Computed values

r2SCAN+rVV10 predicts that monoclinic K$_2$SnS$_2$ in P2$_1$/m has a magnetic moment per atom of 0.00 μB/atom.
r2SCAN+rVV10 predicts that monoclinic Y$_5$Si$_3$Te$_{12}$ in P2/m has a magnetic moment per atom of 0.00 μB/atom.
r2SCAN+rVV10 gives monoclinic ZnTaO$_3$F in Pc a heat of formation of -2.76 eV/atom.
DFT-r2SCAN predicts that tetragonal BaLaF$_5$ in I4$_1$md has a crystallographic density D$_x$ of 5.80 g/cm³, an energy above the convex hull of competing phases of 39 meV atom⁻¹ and an atomization energy per atom of 5.82 eV/atom.